PBEsol on r²SCAN+rVV10 geometries predicts that rock-salt MgO with 1 Zr for Mg and 2 Li for Mg in 16 formula units (lowest arrangement found, stress-free, space group Cm, pseudocubic axes a ≤ b ≤ c) (remark: not checked against measurements) has a mean Z*_aa(Mg) of 1.99 e, a ⟨Z*_bb⟩ of Mg of 1.99 e, a ⟨Z*_cc⟩ of Mg of 1.97 e, a mean Z*_aa(Li) of 1.07 e, a ⟨Z*_bb⟩ of Li of 1.08 e and a ⟨Z*_cc⟩ of Li of 1.17 e.